{"compound": "CH2OH_ads on cobalt (0001)", "method": "rev-vdW-DF2", "shortest C–Co bond length between adsorbate and surface [angstrom]": 2.05, "shortest O–Co bond length between adsorbate and surface [angstrom]": 2.12, "maximum C-H bond length within the adsorbate [angstrom]": 1.13, "adsorbate C–O bond length [angstrom]": 1.47, "adsorbate O–H bond length [angstrom]": 0.98}
{"compound": "CH3CH(CH2)NC(CH3)NCH(CH3)CH3 adsorbed on CoAl(110) exposing both Al and Co atoms", "method": "rev-vdW-DF2", "shortest C–Co bond length between adsorbate and surface [angstrom]": 2.02, "shortest C–Al bond length between adsorbate and surface [angstrom]": 2.14, "shortest H–Co bond length between adsorbate and surface [angstrom]": 1.81, "shortest N–Al bond length between adsorbate and surface [angstrom]": 1.98, "shortest N–Co bond length between adsorbate and surface [angstrom]": 2.01, "adsorbate C–H bond length [angstrom]": 1.15}